Computed values

palladium platinum germanide (PdPtGe) [Pnma] / DFT (r2SCAN) / density: 12.54 g/cm³ / cohesive energy: 5.00 eV/atom / states at Fermi level: 0.296 per eV per atom
NpNCl [P4/nmm] / DFT (r2SCAN) / density: 9.02 g/cm³ / cohesive energy: 5.50 eV/atom
cubic perovskite BaMoO₃ [Pm3̄m] / DFT (r2SCAN) / density: 7.01 g/cm³ / energy above competing phases: -33 meV/atom / cohesive energy: 5.88 eV/atom / states at Fermi level: 0.31 per eV per atom; vs observed: density = 7.079 g/cm³ (perovskite type, X-ray cell volume)
thallium mercury tin telluride (Tl₂HgSnTe₄) [I4̄2m] / r²SCAN+rVV10 / density: 7.90 g/cm³ / energy above competing phases: -17 meV/atom / cohesive energy: 2.66 eV/atom
Li3OI [Cmcm] / r²SCAN+D4 / density: 3.34 g/cm³ / energy above competing phases: 105 meV/atom
sodium zirconium sulfide (Na₂ZrS₃) [C2/m] / DFT (r2SCAN) / density: 3.07 g/cm³ / cohesive energy: 4.50 eV/atom
intermetallic BaTh₂Pt₃ [Cmcm] / DFT (PBE) / density: 12.19 g/cm³ / energy above competing phases: -3 meV/atom / cohesive energy: 6.25 eV/atom / states at Fermi level: 0.80 per eV per atom
Zr3Cu5Al3 [P3m1] / DFT (r2SCAN) / density: 6.42 g/cm³ / cohesive energy: 4.67 eV/atom / states at Fermi level: 0.279 per eV per atom
NaSbF₄ [P2₁/c] / r²SCAN+rVV10 / density: 4.17 g/cm³ / energy above competing phases: 0 meV/atom / cohesive energy: 3.96 eV/atom; vs observed: density = 3.85 g/cm³ (calculated from measured unit cell, X-ray cell)
actinium iridium boride (AcIr₃B₂) [C2/m] / DFT (r2SCAN) / density: 14.00 g/cm³ / cohesive energy: 6.64 eV/atom / states at Fermi level: 0.43 per eV per atom
Ti3Cu2Ge3 [P63/mcm] / DFT (r2SCAN) / density: 6.72 g/cm³ / energy above competing phases: 198 meV/atom / cohesive energy: 4.51 eV/atom / states at Fermi level: 0.34 per eV per atom
intermetallic BaAu₂ [P6/mmm] / DFT (PBE) / density: 10.11 g/cm³ / energy above competing phases: -129 meV/atom / cohesive energy: 3.42 eV/atom / states at Fermi level: 0.30 per eV per atom
CdW₂O₂S₅ [C2] / r²SCAN+D4 / density: 4.38 g/cm³ / energy above competing phases: 297 meV/atom
LaClF₂ [Cmcm] / DFT (r2SCAN) / density: 4.70 g/cm³ / energy above competing phases: 5 meV/atom
copper scandium telluride (CuScTe₂) [I4̄2d] / r²SCAN+D4 / density: 5.03 g/cm³ / energy above competing phases: 202 meV/atom
barium strontium aluminum silicide (BaSr₂Al₂Si₂) [Immm] / DFT (r2SCAN) / density: 3.43 g/cm³ / energy above competing phases: 5 meV/atom / cohesive energy: 3.63 eV/atom / states at Fermi level: 0.29 per eV per atom
lithium hafnium telluride (LiHf₂Te₃) [P6₃/mmc] / r²SCAN+rVV10 / density: 8.73 g/cm³ / energy above competing phases: 31 meV/atom / cohesive energy: 4.68 eV/atom / states at Fermi level: 0.39 per eV per atom
monoclinic Pb3(PO4)2 [C2/c] / vdW-DF3-opt2 / density: 7.43 g/cm³ / energy above competing phases: -13 meV/atom; vs observed: density = 7.45 g/cm³
LiI·H₂O [Amm2] / DFT (r2SCAN) / density: 2.69 g/cm³ / cohesive energy: 3.23 eV/atom; vs observed: LiI(H2O) (phase not stated): density = 3.13 g/cm³
calcium zinc oxide (CaZnO₂) [R3̄m] / DFT (r2SCAN) / density: 4.94 g/cm³ / energy above competing phases: 102 meV/atom / cohesive energy: 4.63 eV/atom
Au3PS4 [Pmn21] / DFT (PBE) / density: 5.71 g/cm³ / energy above competing phases: 123 meV/atom / cohesive energy: 3.13 eV/atom
intermetallic VRh [Cmmm] / r²SCAN+rVV10 / density: 9.60 g/cm³ / energy above competing phases: -43 meV/atom / cohesive energy: 5.82 eV/atom / states at Fermi level: 0.46 per eV per atom
ReOs3B4 [P-6m2] / DFT (PBEsol) / density: 16.19 g/cm³ / states at Fermi level: 0.27 per eV per atom
mercury titanium nitride (HgTiN₂) [P6₃/mmc] / DFT (r2SCAN) / density: 8.79 g/cm³ / cohesive energy: 4.26 eV/atom / states at Fermi level: 0.019 per eV per atom